{"formula": "polar o-HfO2 co-doped on the cation sublattice with Sr (3.12%) and Mo (3.12%)", "case": "zero stress, one Hf30SrMoO64 SQS supercell, coherent switching path through the t-phase", "xc": "DFT-PBEsol", "remark": "not checked against measurements", "polarization switching barrier [meV per formula unit]": 54.9, "energy difference between the reversed and initial states at fixed dopant positions [meV per formula unit]": -6.7, "ferroelectric polarization Ps along c, half of the total reversal 2P_s [μC/cm2]": 53.1}
{"formula": "single Ti adatom on 3% biaxially tensile-strained Cu(100)", "xc": "RPBE", "remark": "not checked against measurements", "Ed (hopping, easiest direction) [eV]": 0.468, "energy barrier for the exchange mechanism with a surface atom [eV]": 0.314}
{"formula": "W (wolfram)", "sg": "Im-3m", "case": "ordered alloy formed by replacing 1 out of every 16 W atoms with Nb, neutral W15Nb supercell, space group Pm-3m, uniaxial tension along [100], transverse stresses relaxed", "xc": "DFT-r2SCAN", "tensile stress (true) at 1% extension [GPa]": 4.39, "tensile stress (true) at 2.5% extension [GPa]": 10.4, "tensile stress (true) at 5% extension [GPa]": 18.6, "tensile stress (true) at 7.5% extension [GPa]": 24.9, "tensile stress (true) at 10% extension [GPa]": 29.3, "tensile stress (true) at 12.5% extension [GPa]": 31.4}
{"formula": "SiF4 adsorbate on Si(111) with a complete Si–Cl termination layer", "case": "adsorbed as the whole molecule, 0.87 per square nanometre", "xc": "r2SCAN+rVV10", "net atoms-in-molecules (Bader) charge on the adsorbate [e]": -0.01, "ΔE_vac on adsorption [eV]": 0.02}
{"formula": "Ru2Al3", "sg": "I4/mmm", "case": "unsupported 0.87-nm-thick nanosheet with (110) faces, made, 4-layer slab", "xc": "DFT-r2SCAN", "remark": "not checked against measurements", "energy per atom relative to the bulk crystal at 0 K [eV/atom]": 0.429, "surface excess energy based on nominal area at 0 K [J m-2]": 2.21}
{"formula": "Co(CH2CHCH2)(CO)3* → Co(CH2CHCH2)(CO)2* + CO* on CoSi2(111) with Si termination and a CH2CHCH2 precoverage of 6.1 per nm²", "case": "lateral cell area: 1.49 nm²", "xc": "harmonic transition-state theory on r2SCAN+rVV10//rev-vdW-DF2", "remark": "the same calculation in rev-vdW-DF2 missed its lab check on clean surfaces' barriers; the surface itself rearranges; a lower path may have been missed; may be too fast, as any rise to the separated fragments isn't counted", "lg(k_fwd/s⁻¹) at 200 °C": -2.2, "lg(k_fwd/s⁻¹) at 300 °C": 0.7, "lg(k_fwd/s⁻¹) at 400 °C": 2.8, "log10 of the reactive sticking probability at 300 °C, assuming no blocking by the layer": -10.8}
{"formula": "half-cell reaction [AsO3(C6H5O2)]²⁻(aq) + 2 H⁺(aq) + 2 e⁻ ⇌ [AsO(C6H4O2)(OH)]²⁻(aq) + H2O in water", "case": "ligand, in any protonation state: catecholate", "xc": "ωB97M-V/SMD//B3LYP-D4 with no outer waters", "remark": "this method missed its lab check; the method's mean absolute error on like measurements is 0.49 V", "E° vs SHE [V]": 0.26}
{"formula": "Ni_W substitutional defect at the coincidence-site interface of tetragonal-phase WSi2(110) and Ti-terminated TiN(111)", "case": "most stable solute position, Γ = 1/0.71 atoms/nm², 4:9 interface supercell, twisted by 0.2°, TiN lattice strained 1.2% and 0.4%", "xc": "DFT-r2SCAN", "remark": "an idealized interface, with no sites tried inside the TiN", "shortest Ni-Si distance from the solute [Å]": 2.28, "shortest Ni-Ti distance from the solute [Å]": 2.61, "shortest Ni-W distance from the solute [Å]": 2.94, "net Bader charge of the Ni solute [e]": -0.66, "magnetic moment of the Ni solute (Hirshfeld) [μ_B]": 0.00, "V_Vor(Ni solute) [Å³]": 12.7}